Compound, Case, Method, Remark, q at EF = E_CBM of amorphous Si3N4 [e]
Si dangling bond (backed by two N and one O) with added O near the interface of SiO2 on Si3N4, 0.7 Å into the amorphous Si3N4 from interface 2, HISS, one site in one model; shallow levels aren't counted; a lower structure may be missing; the passivant also bonds to other atoms; probably a metastable form, -1